DFT results

We ran r²SCAN+SOC on Au12CuIn3 (Amm2, #38) and found that its electronic density of states near the Fermi level (within about 0.4 eV) is 0.303 states/eV per atom.

When V(Si)⁰ (next to 1 Mo, 2 Nb, 5 Si and 2 W) in NbWMo2Si8 (I4/mmm, #139) (24-atom cell) is calculated with SCAN+rVV10, the electronic density of states near the Fermi level (within about 0.4 eV) is 0.373 states/eV per atom.

When La2YRh4Sb3 (P-4m2, #115) is calculated with AM05, the electronic density of states near the Fermi level (within about 0.4 eV) is 0.740 states/eV per atom.

We ran r²SCAN on Hf(Zr) (12-fold site) in Zr3Cu4Si4 (C2/m, #12) (1 in 9) and found that its electronic density of states near the Fermi level (within about 0.4 eV) is 0.395 states/eV per atom.

We ran r²SCAN+rVV10 on v(V)⁰ (site 2 of 3) in WV3SeTe7 (R3m, #160) (36-atom cell) (remark: doubtful: the cells may differ in a second way, such as a distortion that only some of them made, so their differences needn't come from the stated change) and found that its electronic density of states near the Fermi level (within about 0.4 eV) is 0.337 states/eV per atom, its spin polarization around the Fermi energy is 32.67 % and its total magnetization of the cell is 7.787 Bohr magnetons.

We ran HSE on Sr(i)⁰ in ordered SrZn2In0.5Al1.5 (P-4m2, #115) (30-atom cell) and found that its electronic density of states near the Fermi level (within about 0.4 eV) is 0.319 states/eV per atom.

When V(Hf)⁰ (site 2 of 2) in Hf4MoC5 (R-3m, #166) (30-atom cell) is calculated with GGA-PBEsol, the electronic density of states near the Fermi level (within about 0.4 eV) is 0.403 states/eV per atom.

We ran r²SCAN+SOC on Zr3InC (Pm-3m) and found that its electronic density of states near the Fermi level (within about 0.4 eV) is 0.509 states/eV per atom.